Simulation summary

rev-vdW-DF2 gives a bilayer of BiTeI (Te-Bi-I from the bottom) on BiTeI (I-Bi-Te from the bottom) in AcB CbA stacking (sites lettered from the bottom, anions in capitals) (remark: not checked against measurements) an in-plane rigid-layer mode frequency of 10.6 1/cm and a layer-breathing phonon frequency with the layers treated as rigid of 22.2 1/cm.